DFT results

| Compound | Symmetry | Method | Formation energy [eV/atom] |
|---|---|---|---|
| TiRu2Pt2Al3 | P4mm | r2SCAN-L | -0.87 |
| ordered Hf$_{0.75}$Zr$_{0.25}$C | P4/mmm, #123 | PET-MAD-S 1.6 (machine-learned potential) | -1.10 |